Simulation summary

Formula  Case  Theory  Remark  Change in apparent activation energy relative to the clean surface, both measured from the gas phase [eV]
the reaction SiH3CH3* → CH3* + SiH3* on Si-terminated MnP-type RhSi(011) (axes b < a < c) precovered with 12.6 Si per nm²  1.58 nm² cell  r2SCAN+rVV10//rev-vdW-DF2  the same calculation in rev-vdW-DF2 missed its lab check on clean surfaces' barriers; the search may have missed a lower arrangement of the layer; it binds differently on the clean surface  -0.11
step BH3* + Cl* → BH2* + HCl* on Mo(321) with a preadsorbed Cl coverage of 7.2 nm⁻²  periodic surface cell of 1.11 square nanometres  rev-vdW-DF2  this method missed its lab check on clean surfaces' barriers; the layer rearranges into a higher form than its reference, and a lower one may exist; it binds differently on the clean surface  0.58
reaction Rh(EtCp)(chd)* → Rh(chd)* + (EtCp)* on Rh(111) precovered with 5.7 NH per nm²  1.57 nm² cell, chd: 1,3-cyclohexadiene  rev-vdW-DF2  this method missed its lab check on clean surfaces' barriers; the clean surface's value is doubtful; DFT didn't follow the whole path; it binds differently on the clean surface  2.16
the reaction Si2H6* → SiH3SiH2* + H* on Co/Si-terminated CoSi(100) precovered with 1.9 (Cp) per nm²  1.56 nm² cell  rev-vdW-DF2  this method missed its lab check on clean surfaces' barriers; the clean surface's value is doubtful; the clean surface's cell may differ in width  -0.09
HCl* decomposition into Cl* and H* on the Si-terminated (110) surface of Mo3Si precovered with 11.8 O atoms per nm²  periodic surface cell of 1.35 square nanometres  rev-vdW-DF2  this method missed its lab check on clean surfaces' barriers; the layer has a lower arrangement that the search missed; the surface itself rearranges; the clean surface's value is doubtful  0.61
the reaction Ru(dmpd)2* + H* → Ru(dmpd)* + Hdmpd* on Ru(0001) precovered with 5.0 H per nm²  1.59 nm² cell, Hdmpd: 2,4-dimethyl-1,3-pentadiene, dmpd: 2,4-dimethylpentadienyl  rev-vdW-DF2  this method missed its lab check on clean surfaces' barriers; the search may have missed a lower arrangement of the layer; the clean surface's value is doubtful; the clean surface was searched harder than the layer; only an estimate, as no saddle converged; the clean surface's cell may differ in width  0.25
SiH3CH3* dissociation to SiH2CH3* + H* on the (112) face of Si-terminated tetragonal MoSi2 carrying 4.0 PF3 per nm²  periodic surface cell of 1.24 square nanometres  rev-vdW-DF2  this method missed its lab check on clean surfaces' barriers; the layer has a lower arrangement that the search missed; the surface itself rearranges; counts from the reactant's rearranged layer; the top may be too high, as its layer is in a higher form than the reactant's; the search may have missed a lower arrangement of the layer; only an estimate, as no saddle converged; it binds differently on the clean surface  0.39
H transfer to the surface (SiH2I2* → SiHI2* + H*) on the Si-terminated NiSi2(111) slab with a preadsorbed Ni layer of 15.6 atoms nm⁻²  periodic surface cell of 1.15 square nanometres  optB88-vdW//rev-vdW-DF2  the same calculation in rev-vdW-DF2 missed its lab check on clean surfaces' barriers; it binds differently on the clean surface; the top lies below the separated reactants or products  -2.42
reaction Ir(MeCp)(cod)* → Ir(cod)* + (MeCp)* on Ir(211) precovered with 7.7 O per nm²  1.82 nm² cell, cod: 1,5-cyclooctadiene  rev-vdW-DF2  this method missed its lab check on clean surfaces' barriers; it binds differently on the clean surface  1.99
reaction AlH3(N(CH3)3)* → AlH3* + N(CH3)3* on Al/Rh-terminated RhAl(110) precovered with 15.8 Rh per nm²  periodic surface cell of 1.01 square nanometres  rev-vdW-DF2  this method missed its lab check on clean surfaces' barriers; only an estimate, as no saddle converged; the clean surface's value is doubtful  0.35
the reaction Ni(CH2CHCH2)(Cp)* → Ni(cyclo[CCHCHCHCH])(CH2CHCH2)* + H* on Ni-terminated δ-Ni2Si(100) (axes b < a < c) precovered with 2.9 N(CH3)2 per nm²  1.05 nm² cell  RPBE//rev-vdW-DF2  the layer rearranges into a higher form than its reference, and a lower one may exist; it binds differently on the clean surface  1.68
the reaction SiH3Cl* → SiH2Cl* + H* on Si-terminated TaSi2(10-12) precovered with 7.9 CH3 per nm²  1.53 nm² cell  optB88-vdW//rev-vdW-DF2  the same calculation in rev-vdW-DF2 missed its lab check on clean surfaces' barriers; the layer has a lower arrangement that the search missed; the surface itself rearranges  0.61
reaction Al(CH3)2Cl* → Al(CH3)2* + Cl* on Al-terminated γ-TiAl(110) precovered with 7.3 Br per nm²  periodic surface cell of 1.37 square nanometres  optB88-vdW//rev-vdW-DF2  the same calculation in rev-vdW-DF2 missed its lab check on clean surfaces' barriers; the layer has a lower arrangement that the search missed; the surface itself rearranges; may include a further rebuilding of the surface; it binds differently on the clean surface  0.31
reaction Ni(CH2CHCH2)(Cp)* → Ni(CH2CHCH2)* + (Cp)* on Ni/Si-terminated NiSi(111) precovered with 2.6 N(CH3)2 per nm²  periodic surface cell of 1.16 square nanometres  RPBE//rev-vdW-DF2  the barrier may be too high, as the path starts above the reactants' lowest state; the layer rearranges into a higher form than its reference, and a lower one may exist; the clean surface was searched harder than the layer; it binds differently on the clean surface; the clean surface's value is doubtful  1.92
reaction Al(CH3)3* → Al(CH3)2* + CH3* on Al/Sc-terminated Al3Sc(111) precovered with 2.5 Me-amd per nm²  2.03 nm² cell, Me-amd: N,N'-dimethylacetamidinate  rev-vdW-DF2  this method missed its lab check on clean surfaces' barriers; the barrier may be too high, as the path starts above the reactants' lowest state; the surface itself rearranges; the layer rearranges into a higher form than its reference, and a lower one may exist; the clean surface's cell may differ in width  0.54
the reaction AlH3(N(CH3)3)* → AlH3* + N(CH3)3* on Al-terminated Al3Ti(110) precovered with 15.0 F per nm²  1.4 nm² cell  r2SCAN+rVV10//rev-vdW-DF2  the same calculation in rev-vdW-DF2 missed its lab check on clean surfaces' barriers; the surface itself rearranges; counts from the reactant's rearranged layer; may include a further rebuilding of the surface; it binds differently on the clean surface  1.71